DFT results

| compound | space group | case | theory | result |
|---|---|---|---|---|
| NbMoSi | Pnma, no. 62 | at 15 GPa | OFR2 | mean density of states in a window of roughly ±0.4 eV centred on E_F 0.636 states/eV per atom |
| Ba2SrAl2SnS9 | P-3m1, no. 164 | - | PBEsol | heat of formation -1.15 eV/atom |
| CuGeNS | R3m, no. 160 | - | LDA | heat of formation 0.62 eV/atom |
| Li2CdSTe | P3m1 | +4.5% biaxial strain in the (0001) plane | WC | m_e* 0.14 m₀ |